First-principles data

r²SCAN run on W2Cr3Mn (space group R-3m) finished: total DOS at the Fermi energy calculated with SOC = 0.85 per eV per atom, cohesive energy with SOC = 4.58 eV per atom